Computed values

Rb2NaInBr4 [#10]; DFT-r2SCAN; lattice constant a: 8.059 Å; lattice constant b: 4.677 Å; lattice constant c: 8.197 Å; density: 3.576 g/cm³; mean distance to the nearest neighbour: 3.219 Å; β of the conventional cell: 109.2 °
Fe2P-type Pd2Ge; DFT-r2SCAN; lattice constant a: 6.682 Å; lattice constant c: 3.500 Å; density: 10.51 g/cm³; mean distance to the nearest neighbour: 2.530 Å [experiment: a = 6.712, c = 3.408 Å (Fe2P type), density 10.69 g/cm³ (Fe2P type, X-ray density)]
ordered Ga0.25Al0.75N [#8], -1.5% (001) biaxial strain; DFT-r2SCAN; lattice constant a: 11.27 Å; lattice constant b: 3.078 Å; lattice constant c: 5.432 Å; density: 4.111 g/cm³; mean distance to the nearest neighbour: 1.880 Å; shortest distance from Ga to its first shell of neighbours: 1.923 Å
Zr2CrMn2Fe [C2/m]; DFT-r2SCAN (remark: doubtful); lattice constant a: 8.684 Å; lattice constant b: 5.253 Å; lattice constant c: 5.036 Å; density: 6.962 g/cm³; mean distance to the nearest neighbour: 2.670 Å; β of the conventional cell: 123.8 °
ordered Mo0.5W0.5Se2 [#187]; r2SCAN+D3(BJ); lattice constant a: 3.299 Å; lattice constant c: 13.04 Å; density: 8.045 g/cm³; mean distance to the nearest neighbour: 2.527 Å; mean distance from Se to its 3 nearest neighbours: 2.527 Å
ordered Mg0.25Zn0.75Te [#115]; DFT-r2SCAN; lattice constant a: 4.375 Å; lattice constant c: 12.47 Å; density: 5.086 g/cm³; mean distance to the nearest neighbour: 2.672 Å
cadmium(II) sulfide [#160]; DFT-r2SCAN; lattice constant a: 4.160 Å; lattice constant c: 40.66 Å; density: 4.724 g/cm³; mean distance to the nearest neighbour: 2.545 Å [experiment: CdS (hexagonal, P63mc): density 4.82 g/cm³ (298 K)]
HfSnPtS6 [#156]; r2SCAN+D3(BJ); lattice constant a: 3.606 Å; lattice constant c: 17.04 Å; density: 5.925 g/cm³; mean distance to the nearest neighbour: 2.497 Å